4H-silicon carbide [P6₃mc], titanium at the silicon position neighboring a silicon-on-carbon antisite defect (Ti_Si–Si_C), 4H polytype, charge +3, spin 1/2, on the quasi-cubic site of C and the quasi-cubic site of Si, about Cs symmetry, nucleus: C with 4 Si at 1.88 to 1.91 Å, 3.21 Å from the atom with the most spin, mean of 2 alike by PBEsol on HSE06 geometries (remark: the ground state is unsure) → carbon-13 contact hyperfine coupling 30.8 MHz, dipolar part of the ¹³C hyperfine interaction, (A∥ − A_iso)/2 5.24 MHz, atomic spin population (Voronoi partitioning) 0.055 electrons